{"compound": "bare Al(111)", "system": "ordered monolayer of the phosphonic acid C12H27O3P (R-PO(OH)2 → RPO3* + H2, R = dodecyl), 4.84 molecules per nm², 1 per cell", "method": "rev-vdW-DF2", "remark": "not checked against measurements", "work function of the unfunctionalized surface [eV]": 4.32}